Calculated properties

When Nb1 O4 V1 (space group #119) is calculated with DFT (PBE), the net spin moment is 0.31 μB per atom.